Simulation summary

RbInBr2 (P4/mmm)
functional: r2SCAN+rVV10 shifted to the HSE06 gap
ordinary refractive index at 589 nm: 2.23
n_c(589 nm): 2.21

F₅KNbORb₂ (#107)
functional: r2SCAN shifted to the HSE06 gap
ordinary refractive index at 589 nm: 1.49
n_c(589 nm): 1.59